Calculated properties

* Sr2Sc2O5 (space group Ima2): G₀W₀@HSE06 lowest direct QP gap from one-shot GW starting from HSE06 5.73 eV, Eg^dir − Eg (HSE06+G0W0) 0.00 eV
* Rb2W2O7 (space group P21/c): G₀W₀@HSE06 lowest direct QP gap from one-shot GW starting from HSE06 5.46 eV, Eg^dir − Eg (HSE06+G0W0) 0.64 eV
* α-aluminum oxide: G₀W₀@HSE06 lowest direct QP gap from one-shot GW starting from HSE06 10.00 eV, Eg^dir − Eg (HSE06+G0W0) 0.00 eV [observed: band gap 8.7 eV (α, single crystal)]
* Pb4SeS3 (space group R-3m): G₀W₀@HSE06 lowest direct QP gap from one-shot GW starting from HSE06 1.11 eV, Eg^dir − Eg (HSE06+G0W0) 0.00 eV